Simulation summary

LAK on r²SCAN geometries predicts that an In atom (neighbours O at 2.07, 2.10, 2.27, 2.39 and 2.44 Å; nearest metal Zn at 3.14 Å; 2.1 Å from the defect) with the most spin in its sphere at an O vacancy with one H 2.1 Å away (charge 0; as H on metal; the missing O was bonded to 2 In and 1 Zn; the metals nearest to the vacant site are In at 2.1 Å, In at 2.1 Å, Zn at 2.4 Å, Zn at 3.6 Å and Zn at 3.6 Å) in a-InGaZnO4 at a low density of 5.53 g/cm³ (remark: a learned potential made the glass; the structure isn't a minimum in HSE06; it may ionize in a larger cell; this form is never the stable one in HSE06) has a net s spin on the atom (in its PAW sphere) of 0.112 electrons, a net p spin on the atom (in its PAW sphere) of 0.064 electrons and a net d spin on the atom (in its PAW sphere) of 0.001 electrons.